Relaxed structures from a DFT study of these cases:
- a 2-atom Fe cluster on bare GaN(10-10)
- a single Fe adatom on bare GaN(10-10)
- a 3-atom Fe cluster on bare GaN(10-10)
- a 4-atom Fe cluster on bare GaN(10-10)
- a 5-atom Fe cluster on bare GaN(10-10)
- a 6-atom Fe cluster on bare GaN(10-10)

They can include metastable forms and reference structures, such as a clean host or a free molecule. Learned potentials proposed many of the starting structures, and made any amorphous part.

A slab (Fe3Ga48N48, net moment 10 μB), relaxed in r2SCAN+rVV10 with the first 48 atoms held:
99
Lattice="10.8451 0 0 -4.9375 9.0948 0 0 0 27.6" pbc="T T F"
N 8.517 0.959 2
N 0.464 2.475 2
N 3.256 3.991 2
N 6.048 5.507 2
N -2.005 7.022 2
N 0.787 8.538 2
Ga 1.319 0.9 2.248
Ga 4.111 2.416 2.248
Ga 6.903 3.932 2.248
Ga -1.15 5.448 2.248
Ga 1.642 6.964 2.248
Ga 4.434 8.479 2.248
Ga 6.825 0.746 2.797
Ga -1.228 2.262 2.797
Ga 1.564 3.778 2.797
Ga 4.356 5.293 2.797
Ga -3.697 6.809 2.797
Ga -0.904 8.325 2.797
N 3.105 0.939 2.882
N 5.898 2.455 2.882
N -2.156 3.97 2.882
N 0.637 5.486 2.882
N 3.429 7.002 2.882
N -4.624 8.518 2.882
N 7.118 0.207 4.729
N -0.935 1.723 4.729
N 1.857 3.238 4.729
N 4.649 4.754 4.729
N -3.404 6.27 4.729
N -0.612 7.786 4.729
Ga -0.011 0.02 4.779
Ga 2.781 1.536 4.779
Ga 5.573 3.052 4.779
Ga -2.48 4.567 4.779
Ga 0.312 6.083 4.779
Ga 3.105 7.599 4.779
N 1.699 0.199 5.649
Ga 8.215 1.514 5.622
N 4.491 1.715 5.649
Ga 0.162 3.03 5.622
N 7.284 3.231 5.649
Ga 2.955 4.546 5.622
N -0.77 4.747 5.649
Ga 5.747 6.062 5.622
N 2.023 6.263 5.649
Ga -2.306 7.578 5.622
N 4.815 7.778 5.649
Ga 0.486 9.093 5.622
Ga 1.414 0.772 7.483
N 8.507 0.953 7.479
Ga 4.183 2.268 7.528
N 0.475 2.48 7.48
Ga 6.967 3.789 7.504
N 3.267 3.999 7.501
Ga -1.065 5.317 7.504
N 6.038 5.499 7.463
Ga 1.727 6.822 7.528
N -1.993 7.027 7.463
Ga 4.49 8.329 7.483
N 0.774 8.534 7.501
Ga -1.252 2.307 8.315
Ga -3.702 6.82 8.337
N -4.634 8.535 8.314
Ga 6.8 0.771 8.365
N 3.073 0.956 8.444
N 5.879 2.48 8.423
Ga 1.557 3.813 8.366
N -2.168 3.993 8.368
Ga 4.369 5.332 8.403
N 0.625 5.515 8.424
N 3.432 7.038 8.445
Ga -0.943 8.336 8.403
Ga -0.007 0.012 10.109
N -3.385 6.236 10.119
N -0.929 1.712 10.201
N 7.142 0.172 10.277
N 1.872 3.201 10.277
Ga -2.47 4.55 10.273
N 4.68 4.759 10.301
N -0.633 7.763 10.301
Ga 2.777 1.468 10.379
Ga 5.574 3.027 10.36
Ga 0.333 6.07 10.361
Ga 3.164 7.565 10.379
Ga 5.345 0.128 10.904
Ga 8.14 1.668 10.871
Ga 0.075 3.179 10.872
Ga 2.89 4.683 10.904
N 7.29 3.246 11.13
N -0.787 4.75 11.132
N 1.604 0.155 11.155
N 4.478 1.702 11.158
Ga 5.809 6.093 11.166
N 2.04 6.266 11.159
Ga -2.365 7.544 11.164
N 4.903 7.834 11.156
Fe -4.482 8.256 12.498
Fe -3.411 6.287 13.106
Fe -4.225 7.8 14.746

A slab (Fe3Ga48N48, net moment 10 μB), relaxed in r2SCAN+rVV10 with the first 48 atoms held:
99
Lattice="10.8451 0 0 -4.9375 9.0948 0 0 0 27.6" pbc="T T F"
N 8.517 0.959 2
N 0.464 2.475 2
N 3.256 3.991 2
N 6.048 5.507 2
N -2.005 7.022 2
N 0.787 8.538 2
Ga 1.319 0.9 2.248
Ga 4.111 2.416 2.248
Ga 6.903 3.932 2.248
Ga -1.15 5.448 2.248
Ga 1.642 6.964 2.248
Ga 4.434 8.479 2.248
Ga 6.825 0.746 2.797
Ga -1.228 2.262 2.797
Ga 1.564 3.778 2.797
Ga 4.356 5.293 2.797
Ga -3.697 6.809 2.797
Ga -0.904 8.325 2.797
N 3.105 0.939 2.882
N 5.898 2.455 2.882
N -2.156 3.97 2.882
N 0.637 5.486 2.882
N 3.429 7.002 2.882
N -4.624 8.518 2.882
N 7.118 0.207 4.729
N -0.935 1.723 4.729
N 1.857 3.238 4.729
N 4.649 4.754 4.729
N -3.404 6.27 4.729
N -0.612 7.786 4.729
Ga -0.011 0.02 4.779
Ga 2.781 1.536 4.779
Ga 5.573 3.052 4.779
Ga -2.48 4.567 4.779
Ga 0.312 6.083 4.779
Ga 3.105 7.599 4.779
N 1.699 0.199 5.649
Ga 8.215 1.514 5.622
N 4.491 1.715 5.649
Ga 0.162 3.03 5.622
N 7.284 3.231 5.649
Ga 2.955 4.546 5.622
N -0.77 4.747 5.649
Ga 5.747 6.062 5.622
N 2.023 6.263 5.649
Ga -2.306 7.578 5.622
N 4.815 7.778 5.649
Ga 0.486 9.093 5.622
Ga 1.394 0.758 7.51
N 8.521 0.961 7.466
Ga 4.18 2.271 7.493
N 0.45 2.47 7.498
Ga 6.987 3.795 7.493
N 3.249 3.984 7.479
Ga -1.071 5.308 7.509
N 6.057 5.509 7.479
Ga 1.714 6.824 7.506
N -1.994 7.032 7.497
Ga 4.512 8.343 7.506
N 0.783 8.535 7.466
Ga 4.336 5.331 8.33
Ga 6.816 0.761 8.356
N 3.1 0.963 8.41
Ga 9.579 2.264 8.4
N 5.886 2.476 8.37
Ga 1.536 3.81 8.354
N 8.673 3.988 8.407
N 0.618 5.515 8.412
Ga -3.71 6.851 8.354
N 3.418 7.023 8.382
Ga -0.886 8.358 8.4
N -4.639 8.55 8.413
N 7.13 0.18 10.148
Ga 5.594 3.012 10.213
N 4.669 4.716 10.207
Ga 2.77 1.483 10.296
N 9.884 1.685 10.301
N 1.867 3.204 10.256
Ga -2.426 4.552 10.29
N -3.382 6.243 10.255
Ga 3.117 7.577 10.3
N -0.57 7.784 10.297
Ga 0.332 6.055 10.35
Ga 5.909 9.083 10.352
Ga 0.074 3.151 10.891
Ga 2.892 4.678 10.885
Ga 5.67 6.183 10.887
Ga -2.362 7.718 10.89
N 4.494 1.698 11.085
N 7.299 3.227 11.079
N 2.039 6.256 11.12
N 4.812 7.76 11.121
N 1.704 0.195 11.152
Ga 8.158 1.453 11.194
N -0.768 4.74 11.152
Ga 0.567 9.093 11.201
Fe 4.917 1.948 12.903
Fe 6.866 3.041 12.899
Fe 6.852 0.664 13.267

A slab (Fe3Ga48N48, net moment 10 μB), relaxed in r2SCAN+rVV10 with the first 48 atoms held:
99
Lattice="10.8451 0 0 -4.9375 9.0948 0 0 0 27.6" pbc="T T F"
N 8.517 0.959 2
N 0.464 2.475 2
N 3.256 3.991 2
N 6.048 5.507 2
N -2.005 7.022 2
N 0.787 8.538 2
Ga 1.319 0.9 2.248
Ga 4.111 2.416 2.248
Ga 6.903 3.932 2.248
Ga -1.15 5.448 2.248
Ga 1.642 6.964 2.248
Ga 4.434 8.479 2.248
Ga 6.825 0.746 2.797
Ga -1.228 2.262 2.797
Ga 1.564 3.778 2.797
Ga 4.356 5.293 2.797
Ga -3.697 6.809 2.797
Ga -0.904 8.325 2.797
N 3.105 0.939 2.882
N 5.898 2.455 2.882
N -2.156 3.97 2.882
N 0.637 5.486 2.882
N 3.429 7.002 2.882
N -4.624 8.518 2.882
N 7.118 0.207 4.729
N -0.935 1.723 4.729
N 1.857 3.238 4.729
N 4.649 4.754 4.729
N -3.404 6.27 4.729
N -0.612 7.786 4.729
Ga -0.011 0.02 4.779
Ga 2.781 1.536 4.779
Ga 5.573 3.052 4.779
Ga -2.48 4.567 4.779
Ga 0.312 6.083 4.779
Ga 3.105 7.599 4.779
N 1.699 0.199 5.649
Ga 8.215 1.514 5.622
N 4.491 1.715 5.649
Ga 0.162 3.03 5.622
N 7.284 3.231 5.649
Ga 2.955 4.546 5.622
N -0.77 4.747 5.649
Ga 5.747 6.062 5.622
N 2.023 6.263 5.649
Ga -2.306 7.578 5.622
N 4.815 7.778 5.649
Ga 0.486 9.093 5.622
Ga 1.395 0.758 7.511
N 8.51 0.959 7.472
Ga 4.185 2.264 7.507
N 0.449 2.468 7.489
Ga 6.99 3.787 7.507
N 3.25 3.983 7.479
Ga -1.072 5.306 7.511
N 6.057 5.508 7.479
Ga 1.708 6.833 7.492
N -1.991 7.031 7.489
Ga 4.508 8.353 7.492
N 0.79 8.544 7.472
Ga 1.544 3.792 8.349
Ga 4.354 5.298 8.334
Ga -3.697 6.835 8.349
Ga 6.797 0.798 8.386
N 3.083 0.965 8.41
Ga 9.571 2.28 8.39
N 5.874 2.497 8.379
N -2.166 4.004 8.409
N 0.639 5.513 8.414
N 3.427 7.005 8.381
Ga -0.894 8.373 8.39
N 6.196 8.53 8.414
N 7.118 0.206 10.178
N 4.668 4.718 10.244
Ga 3.091 7.623 10.193
Ga 0.034 0.031 10.301
Ga 2.838 1.486 10.349
N 9.915 1.697 10.258
Ga 5.626 2.952 10.319
N 1.875 3.211 10.259
Ga 8.374 4.492 10.35
Ga 0.279 6.051 10.301
N 7.455 6.24 10.26
N -0.593 7.768 10.258
Ga 0.079 3.158 10.883
Ga 2.906 4.646 10.879
Ga 5.69 6.158 10.879
Ga -2.366 7.718 10.883
N 4.512 1.694 11.129
N 7.287 3.201 11.129
N -0.764 4.744 11.149
Ga 5.406 0.042 11.227
N 1.698 0.192 11.151
Ga 8.191 1.553 11.227
N 2.035 6.264 11.159
N 4.806 7.768 11.158
Fe 1.872 7.396 12.757
Fe 3.948 8.521 12.756
Fe 6.93 0.557 13.198

A slab (Fe3Ga48N48, net moment 10 μB), relaxed in r2SCAN+rVV10 with the first 48 atoms held:
99
Lattice="10.8451 0 0 -4.9375 9.0948 0 0 0 27.6" pbc="T T F"
N 8.517 0.959 2
N 0.464 2.475 2
N 3.256 3.991 2
N 6.048 5.507 2
N -2.005 7.022 2
N 0.787 8.538 2
Ga 1.319 0.9 2.248
Ga 4.111 2.416 2.248
Ga 6.903 3.932 2.248
Ga -1.15 5.448 2.248
Ga 1.642 6.964 2.248
Ga 4.434 8.479 2.248
Ga 6.825 0.746 2.797
Ga -1.228 2.262 2.797
Ga 1.564 3.778 2.797
Ga 4.356 5.293 2.797
Ga -3.697 6.809 2.797
Ga -0.904 8.325 2.797
N 3.105 0.939 2.882
N 5.898 2.455 2.882
N -2.156 3.97 2.882
N 0.637 5.486 2.882
N 3.429 7.002 2.882
N -4.624 8.518 2.882
N 7.118 0.207 4.729
N -0.935 1.723 4.729
N 1.857 3.238 4.729
N 4.649 4.754 4.729
N -3.404 6.27 4.729
N -0.612 7.786 4.729
Ga -0.011 0.02 4.779
Ga 2.781 1.536 4.779
Ga 5.573 3.052 4.779
Ga -2.48 4.567 4.779
Ga 0.312 6.083 4.779
Ga 3.105 7.599 4.779
N 1.699 0.199 5.649
Ga 8.215 1.514 5.622
N 4.491 1.715 5.649
Ga 0.162 3.03 5.622
N 7.284 3.231 5.649
Ga 2.955 4.546 5.622
N -0.77 4.747 5.649
Ga 5.747 6.062 5.622
N 2.023 6.263 5.649
Ga -2.306 7.578 5.622
N 4.815 7.778 5.649
Ga 0.486 9.093 5.622
Ga 1.397 0.759 7.511
N 8.514 0.96 7.467
Ga 4.188 2.265 7.51
N 0.448 2.468 7.492
Ga 6.988 3.785 7.51
N 3.251 3.983 7.481
Ga -1.074 5.305 7.511
N 6.058 5.507 7.481
Ga 1.706 6.832 7.489
N -1.99 7.032 7.492
Ga 4.51 8.354 7.489
N 0.788 8.541 7.468
Ga 4.357 5.293 8.338
Ga 6.795 0.801 8.368
N 3.084 0.968 8.411
Ga 9.568 2.281 8.393
N 5.871 2.503 8.393
Ga 1.545 3.79 8.351
N -2.168 4.004 8.411
N 0.64 5.512 8.412
Ga -3.696 6.833 8.351
N 3.43 7 8.377
Ga -0.894 8.377 8.394
N 6.197 8.529 8.412
N 7.12 0.201 10.15
Ga 3.09 7.624 10.175
Ga 0.039 0.046 10.29
N 9.904 1.698 10.262
Ga 5.626 2.954 10.349
N 1.878 3.208 10.265
N 4.664 4.729 10.262
Ga 0.264 6.055 10.289
N 7.456 6.236 10.264
N -0.588 7.777 10.262
Ga 2.85 1.481 10.357
Ga 8.375 4.48 10.356
Ga 0.075 3.155 10.88
Ga 2.896 4.648 10.89
Ga 5.694 6.168 10.89
Ga -2.362 7.72 10.88
N 1.698 0.193 11.149
N 4.52 1.68 11.145
N 7.298 3.188 11.145
N -0.763 4.744 11.149
Ga 5.461 0.07 11.237
Ga 8.136 1.523 11.233
N 2.019 6.27 11.156
N 4.809 7.786 11.156
Fe 1.849 7.461 12.666
Fe 3.899 8.574 12.663
Fe 3.058 7.691 14.622

A slab (Fe3Ga48N48, net moment 10 μB), relaxed in PBEsol with the first 48 atoms held:
99
Lattice="10.8451 0 0 -4.9375 9.0948 0 0 0 27.6" pbc="T T F"
N 8.517 0.959 2
N 0.464 2.475 2
N 3.256 3.991 2
N 6.048 5.507 2
N -2.005 7.022 2
N 0.787 8.538 2
Ga 1.319 0.9 2.248
Ga 4.111 2.416 2.248
Ga 6.903 3.932 2.248
Ga -1.15 5.448 2.248
Ga 1.642 6.964 2.248
Ga 4.434 8.479 2.248
Ga 6.825 0.746 2.797
Ga -1.228 2.262 2.797
Ga 1.564 3.778 2.797
Ga 4.356 5.293 2.797
Ga -3.697 6.809 2.797
Ga -0.904 8.325 2.797
N 3.105 0.939 2.882
N 5.898 2.455 2.882
N -2.156 3.97 2.882
N 0.637 5.486 2.882
N 3.429 7.002 2.882
N -4.624 8.518 2.882
N 7.118 0.207 4.729
N -0.935 1.723 4.729
N 1.857 3.238 4.729
N 4.649 4.754 4.729
N -3.404 6.27 4.729
N -0.612 7.786 4.729
Ga -0.011 0.02 4.779
Ga 2.781 1.536 4.779
Ga 5.573 3.052 4.779
Ga -2.48 4.567 4.779
Ga 0.312 6.083 4.779
Ga 3.105 7.599 4.779
N 1.699 0.199 5.649
Ga 8.215 1.514 5.622
N 4.491 1.715 5.649
Ga 0.162 3.03 5.622
N 7.284 3.231 5.649
Ga 2.955 4.546 5.622
N -0.77 4.747 5.649
Ga 5.747 6.062 5.622
N 2.023 6.263 5.649
Ga -2.306 7.578 5.622
N 4.815 7.778 5.649
Ga 0.486 9.093 5.622
Ga 1.394 0.758 7.514
N 8.522 0.961 7.469
Ga 4.18 2.271 7.497
N 0.448 2.47 7.502
Ga 6.987 3.795 7.497
N 3.249 3.984 7.483
Ga -1.072 5.307 7.514
N 6.057 5.509 7.483
Ga 1.714 6.824 7.51
N -1.992 7.033 7.502
Ga 4.512 8.343 7.51
N 0.783 8.535 7.469
Ga 4.336 5.33 8.339
Ga 6.817 0.76 8.361
N 3.1 0.964 8.418
Ga 9.578 2.262 8.411
N 5.886 2.475 8.379
Ga 1.535 3.811 8.363
N 8.672 3.988 8.418
N 0.617 5.518 8.422
Ga -3.709 6.851 8.363
N 3.417 7.023 8.391
Ga -0.884 8.358 8.412
N -4.64 8.551 8.422
N 7.131 0.181 10.152
Ga 5.596 3.009 10.226
N 4.67 4.714 10.222
Ga 2.764 1.481 10.305
N 9.878 1.685 10.316
N 1.865 3.203 10.266
Ga -2.423 4.553 10.303
N -3.379 6.244 10.266
Ga 3.117 7.577 10.311
N -0.563 7.792 10.315
Ga 0.332 6.058 10.36
Ga 5.907 9.084 10.361
Ga 0.069 3.156 10.898
Ga 2.888 4.681 10.891
Ga 5.669 6.191 10.891
Ga -2.361 7.724 10.898
N 4.486 1.702 11.102
N 7.298 3.23 11.1
N 2.037 6.261 11.141
N 4.808 7.765 11.142
Ga 5.522 0 11.229
N 1.699 0.198 11.173
Ga 8.157 1.434 11.225
N -0.768 4.746 11.173
Fe 4.911 1.936 12.89
Fe 6.877 3.002 12.889
Fe 6.818 0.743 13.279

A slab (Fe3Ga48N48, net moment 10 μB), relaxed in rev-vdW-DF2 with the first 48 atoms held:
99
Lattice="10.8451 0 0 -4.9375 9.0948 0 0 0 27.6" pbc="T T F"
N 8.517 0.959 2
N 0.464 2.475 2
N 3.256 3.991 2
N 6.048 5.507 2
N -2.005 7.022 2
N 0.787 8.538 2
Ga 1.319 0.9 2.248
Ga 4.111 2.416 2.248
Ga 6.903 3.932 2.248
Ga -1.15 5.448 2.248
Ga 1.642 6.964 2.248
Ga 4.434 8.479 2.248
Ga 6.825 0.746 2.797
Ga -1.228 2.262 2.797
Ga 1.564 3.778 2.797
Ga 4.356 5.293 2.797
Ga -3.697 6.809 2.797
Ga -0.904 8.325 2.797
N 3.105 0.939 2.882
N 5.898 2.455 2.882
N -2.156 3.97 2.882
N 0.637 5.486 2.882
N 3.429 7.002 2.882
N -4.624 8.518 2.882
N 7.118 0.207 4.729
N -0.935 1.723 4.729
N 1.857 3.238 4.729
N 4.649 4.754 4.729
N -3.404 6.27 4.729
N -0.612 7.786 4.729
Ga -0.011 0.02 4.779
Ga 2.781 1.536 4.779
Ga 5.573 3.052 4.779
Ga -2.48 4.567 4.779
Ga 0.312 6.083 4.779
Ga 3.105 7.599 4.779
N 1.699 0.199 5.649
Ga 8.215 1.514 5.622
N 4.491 1.715 5.649
Ga 0.162 3.03 5.622
N 7.284 3.231 5.649
Ga 2.955 4.546 5.622
N -0.77 4.747 5.649
Ga 5.747 6.062 5.622
N 2.023 6.263 5.649
Ga -2.306 7.578 5.622
N 4.815 7.778 5.649
Ga 0.486 9.093 5.622
Ga 1.396 0.755 7.534
N 8.521 0.962 7.484
Ga 4.181 2.267 7.514
N 0.448 2.471 7.517
Ga 6.99 3.792 7.514
N 3.248 3.985 7.497
Ga -1.07 5.304 7.534
N 6.057 5.51 7.497
Ga 1.715 6.82 7.528
N -1.993 7.034 7.517
Ga 4.515 8.34 7.528
N 0.783 8.536 7.484
Ga 6.821 0.753 8.397
Ga 9.581 2.258 8.446
N 5.887 2.473 8.409
Ga 1.538 3.806 8.398
Ga 4.339 5.325 8.373
Ga -3.707 6.847 8.398
N 3.418 7.023 8.427
Ga -0.882 8.353 8.446
N 3.101 0.964 8.457
N 8.671 3.988 8.457
N 0.617 5.517 8.461
N -4.64 8.552 8.461
N 7.13 0.184 10.204
Ga 5.599 3.002 10.264
N 1.864 3.203 10.313
N 4.671 4.713 10.266
N -3.378 6.245 10.313
Ga 2.771 1.479 10.36
N 9.875 1.685 10.365
Ga -2.426 4.546 10.358
Ga 0.333 6.054 10.417
Ga 3.118 7.574 10.36
N -0.562 7.794 10.364
Ga 5.91 9.082 10.417
Ga 0.073 3.147 10.987
Ga 2.895 4.671 10.98
Ga 5.674 6.18 10.98
Ga -2.356 7.716 10.987
N 4.492 1.711 11.178
N 7.287 3.229 11.177
N 2.038 6.262 11.215
N 4.807 7.765 11.215
N 1.7 0.202 11.251
Ga 8.158 1.428 11.304
N -0.773 4.747 11.251
Ga 0.589 9.091 11.307
Fe 4.878 1.968 12.994
Fe 6.866 3.045 12.993
Fe 6.812 0.757 13.387

A slab (Fe3Ga48N48, net moment 8 μB), relaxed in PBEsol with the first 48 atoms held:
99
Lattice="10.8451 0 0 -4.9375 9.0948 0 0 0 27.6" pbc="T T F"
N 8.517 0.959 2
N 0.464 2.475 2
N 3.256 3.991 2
N 6.048 5.507 2
N -2.005 7.022 2
N 0.787 8.538 2
Ga 1.319 0.9 2.248
Ga 4.111 2.416 2.248
Ga 6.903 3.932 2.248
Ga -1.15 5.448 2.248
Ga 1.642 6.964 2.248
Ga 4.434 8.479 2.248
Ga 6.825 0.746 2.797
Ga -1.228 2.262 2.797
Ga 1.564 3.778 2.797
Ga 4.356 5.293 2.797
Ga -3.697 6.809 2.797
Ga -0.904 8.325 2.797
N 3.105 0.939 2.882
N 5.898 2.455 2.882
N -2.156 3.97 2.882
N 0.637 5.486 2.882
N 3.429 7.002 2.882
N -4.624 8.518 2.882
N 7.118 0.207 4.729
N -0.935 1.723 4.729
N 1.857 3.238 4.729
N 4.649 4.754 4.729
N -3.404 6.27 4.729
N -0.612 7.786 4.729
Ga -0.011 0.02 4.779
Ga 2.781 1.536 4.779
Ga 5.573 3.052 4.779
Ga -2.48 4.567 4.779
Ga 0.312 6.083 4.779
Ga 3.105 7.599 4.779
N 1.699 0.199 5.649
Ga 8.215 1.514 5.622
N 4.491 1.715 5.649
Ga 0.162 3.03 5.622
N 7.284 3.231 5.649
Ga 2.955 4.546 5.622
N -0.77 4.747 5.649
Ga 5.747 6.062 5.622
N 2.023 6.263 5.649
Ga -2.306 7.578 5.622
N 4.815 7.778 5.649
Ga 0.486 9.093 5.622
Ga 1.397 0.757 7.519
N 8.519 0.961 7.464
Ga 4.184 2.267 7.511
N 0.451 2.469 7.495
Ga 6.988 3.79 7.511
N 3.25 3.985 7.484
Ga -1.072 5.304 7.519
N 6.056 5.509 7.485
Ga 1.71 6.829 7.498
N -1.993 7.03 7.495
Ga 4.51 8.349 7.498
N 0.784 8.537 7.464
Ga 6.794 0.804 8.346
N 3.087 0.968 8.423
Ga 9.573 2.28 8.396
N 5.87 2.505 8.395
Ga 1.547 3.792 8.364
N -2.17 4.001 8.423
Ga 4.356 5.294 8.351
N 0.639 5.512 8.428
Ga -3.699 6.832 8.364
N 3.43 7 8.393
Ga -0.895 8.371 8.397
N 6.198 8.53 8.427
N 7.121 0.202 10.113
Ga 3.091 7.623 10.209
Ga 0.041 0.037 10.318
N 9.907 1.694 10.269
Ga 5.628 2.951 10.35
N 1.882 3.209 10.28
N 4.667 4.721 10.273
Ga 0.271 6.049 10.319
N 7.453 6.232 10.28
N -0.586 7.772 10.27
Ga 2.851 1.482 10.37
Ga 8.372 4.479 10.371
Ga 0.075 3.156 10.888
Ga 2.894 4.66 10.914
Ga 5.685 6.173 10.913
Ga -2.365 7.719 10.889
Ga 5.464 0.044 11.19
N 1.705 0.196 11.172
Ga 8.155 1.504 11.191
N 4.528 1.674 11.168
N 7.297 3.177 11.169
N -0.77 4.74 11.172
N 2.014 6.279 11.194
N 4.806 7.795 11.191
Fe 1.911 7.506 12.675
Fe 3.843 8.551 12.674
Fe 6.938 0.546 13.276

A slab (Fe3Ga48N48, net moment 8 μB), relaxed in rev-vdW-DF2 with the first 48 atoms held:
99
Lattice="10.8451 0 0 -4.9375 9.0948 0 0 0 27.6" pbc="T T F"
N 8.517 0.959 2
N 0.464 2.475 2
N 3.256 3.991 2
N 6.048 5.507 2
N -2.005 7.022 2
N 0.787 8.538 2
Ga 1.319 0.9 2.248
Ga 4.111 2.416 2.248
Ga 6.903 3.932 2.248
Ga -1.15 5.448 2.248
Ga 1.642 6.964 2.248
Ga 4.434 8.479 2.248
Ga 6.825 0.746 2.797
Ga -1.228 2.262 2.797
Ga 1.564 3.778 2.797
Ga 4.356 5.293 2.797
Ga -3.697 6.809 2.797
Ga -0.904 8.325 2.797
N 3.105 0.939 2.882
N 5.898 2.455 2.882
N -2.156 3.97 2.882
N 0.637 5.486 2.882
N 3.429 7.002 2.882
N -4.624 8.518 2.882
N 7.118 0.207 4.729
N -0.935 1.723 4.729
N 1.857 3.238 4.729
N 4.649 4.754 4.729
N -3.404 6.27 4.729
N -0.612 7.786 4.729
Ga -0.011 0.02 4.779
Ga 2.781 1.536 4.779
Ga 5.573 3.052 4.779
Ga -2.48 4.567 4.779
Ga 0.312 6.083 4.779
Ga 3.105 7.599 4.779
N 1.699 0.199 5.649
Ga 8.215 1.514 5.622
N 4.491 1.715 5.649
Ga 0.162 3.03 5.622
N 7.284 3.231 5.649
Ga 2.955 4.546 5.622
N -0.77 4.747 5.649
Ga 5.747 6.062 5.622
N 2.023 6.263 5.649
Ga -2.306 7.578 5.622
N 4.815 7.778 5.649
Ga 0.486 9.093 5.622
Ga 1.399 0.754 7.537
N 8.517 0.962 7.481
Ga 4.186 2.263 7.53
N 0.451 2.47 7.51
Ga 6.99 3.785 7.53
N 3.25 3.985 7.498
Ga -1.071 5.301 7.537
N 6.057 5.508 7.498
Ga 1.71 6.826 7.515
N -1.993 7.03 7.51
Ga 4.512 8.347 7.515
N 0.785 8.539 7.481
Ga 6.797 0.796 8.391
Ga 9.576 2.276 8.431
N 5.871 2.503 8.433
Ga 1.549 3.788 8.398
Ga 4.358 5.29 8.383
Ga -3.697 6.828 8.397
N 3.43 7 8.424
Ga -0.894 8.367 8.431
N 3.086 0.968 8.461
N -2.169 4.002 8.461
N 0.639 5.512 8.463
N 6.198 8.531 8.463
N 7.121 0.2 10.177
N 9.904 1.693 10.319
N 1.881 3.209 10.325
N 4.667 4.721 10.315
N 7.453 6.234 10.325
Ga 3.096 7.616 10.252
N -0.584 7.775 10.318
Ga 0.04 0.029 10.368
Ga 2.851 1.48 10.424
Ga 5.628 2.95 10.402
Ga 8.375 4.478 10.424
Ga 0.276 6.046 10.367
Ga 0.079 3.147 10.977
Ga 2.902 4.646 11.003
Ga 5.691 6.16 11.002
Ga -2.359 7.712 10.977
N 1.7 0.197 11.248
N 4.524 1.68 11.244
N 7.294 3.185 11.243
N -0.768 4.745 11.248
Ga 5.465 0.041 11.276
Ga 8.158 1.503 11.272
N 2.019 6.282 11.259
N 4.8 7.791 11.26
Fe 1.899 7.479 12.785
Fe 3.854 8.537 12.788
Fe 6.948 0.545 13.408

A slab (Fe4Ga48N48, net moment 14 μB), relaxed in r2SCAN+rVV10 with the first 48 atoms held:
100
Lattice="10.8451 0 0 -4.9375 9.0948 0 0 0 27.6" pbc="T T F"
N 8.517 0.959 2
N 0.464 2.475 2
N 3.256 3.991 2
N 6.048 5.507 2
N -2.005 7.022 2
N 0.787 8.538 2
Ga 1.319 0.9 2.248
Ga 4.111 2.416 2.248
Ga 6.903 3.932 2.248
Ga -1.15 5.448 2.248
Ga 1.642 6.964 2.248
Ga 4.434 8.479 2.248
Ga 6.825 0.746 2.797
Ga -1.228 2.262 2.797
Ga 1.564 3.778 2.797
Ga 4.356 5.293 2.797
Ga -3.697 6.809 2.797
Ga -0.904 8.325 2.797
N 3.105 0.939 2.882
N 5.898 2.455 2.882
N -2.156 3.97 2.882
N 0.637 5.486 2.882
N 3.429 7.002 2.882
N -4.624 8.518 2.882
N 7.118 0.207 4.729
N -0.935 1.723 4.729
N 1.857 3.238 4.729
N 4.649 4.754 4.729
N -3.404 6.27 4.729
N -0.612 7.786 4.729
Ga -0.011 0.02 4.779
Ga 2.781 1.536 4.779
Ga 5.573 3.052 4.779
Ga -2.48 4.567 4.779
Ga 0.312 6.083 4.779
Ga 3.105 7.599 4.779
N 1.699 0.199 5.649
Ga 8.215 1.514 5.622
N 4.491 1.715 5.649
Ga 0.162 3.03 5.622
N 7.284 3.231 5.649
Ga 2.955 4.546 5.622
N -0.77 4.747 5.649
Ga 5.747 6.062 5.622
N 2.023 6.263 5.649
Ga -2.306 7.578 5.622
N 4.815 7.778 5.649
Ga 0.486 9.093 5.622
Ga 1.404 0.78 7.488
N 8.509 0.957 7.467
Ga 4.201 2.273 7.523
N 0.465 2.48 7.468
Ga 6.959 3.785 7.484
N 3.24 3.982 7.498
Ga -1.053 5.32 7.485
N 6.043 5.508 7.481
Ga 1.705 6.822 7.521
N -1.989 7.028 7.473
Ga 4.489 8.342 7.485
N 0.789 8.55 7.508
N 8.677 3.991 8.314
Ga -3.692 6.851 8.335
N 6.209 8.532 8.342
Ga 6.839 0.787 8.414
N 3.092 0.961 8.409
Ga 9.603 2.281 8.373
N 5.899 2.494 8.446
Ga 1.516 3.789 8.409
Ga 4.336 5.308 8.354
N 0.608 5.511 8.442
N 3.418 7.024 8.417
Ga -0.924 8.34 8.407
Ga -2.468 4.545 10.113
Ga -0.014 0.037 10.156
N 9.915 1.705 10.154
N -3.377 6.268 10.194
N 7.152 0.216 10.3
Ga 2.838 1.543 10.292
N 1.842 3.211 10.288
N 4.671 4.712 10.274
Ga 3.055 7.569 10.303
N -0.625 7.751 10.297
Ga 5.655 3.004 10.387
Ga 0.299 6.028 10.377
Ga 5.722 6.156 10.844
Ga 5.361 0.118 10.904
Ga 2.869 4.666 10.895
N 1.693 0.191 11.036
N -0.838 4.7 11.144
N 4.828 7.759 11.096
N 4.51 1.71 11.157
N 7.375 3.277 11.198
N 2.015 6.249 11.16
Ga -2.343 7.594 11.224
Ga 8.309 1.501 11.326
Ga 0.14 2.962 11.282
Fe -2.008 3.811 12.48
Fe 1.08 0.391 12.821
Fe 4.79 8.628 12.834
Fe -0.824 1.782 13.324
